First-principles data

Compound	Space group	System	Method	Remark	Electron work function [eV]
WRu2Zn(110) surface	Fm-3m	film thickness 4.3 Å	r2SCAN+SOC	-	4.9
Pd8In	I4/mmm	(110) surface, 17.6 Å film	r²SCAN	-	5.0
CoPTe	P21/c	(110) surface, 12.2 Å film	WC	-	4.6
MgSc2Se(11-20) surface	R-3m	film thickness 3.6 Å	r2SCAN+D3(BJ)-ATM	-	3.5
NiAgSe3	-	(010) slab, thickness ≈ 12 Å, indices referred to the ordered cell, Te substituted for the outermost Se	DFT-LDA	-	5.0
half-Heusler LuPtSb	F-43m	(110) surface, 13.7 Å film	HLE17	-	4.0
Mg2Sc2Pd(110) surface	I4/mmm	film thickness 4.6 Å	r²SCAN	-	3.3
MgLa2Al(110) surface	Fm-3m	film thickness 13.5 Å	r²SCAN	-	3.3
NiAgIn2(010) surface	Imm2	film thickness 4.3 Å	HISS	doubtful: the cells may differ in a second way, such as a distortion that only some of them made, so their differences needn't come from the stated change	4.1
Ir3Ni	I4/mmm	(100) surface, 3.7 Å film	DFT-LDA	-	5.5
Co2Cu5	I4/mmm	(110) surface, 8.8 Å film	r²SCAN	-	4.5
Mg3LaY2Ir3(010) surface	Amm2	film thickness 18.8 Å	GGA-PBEsol	-	3.1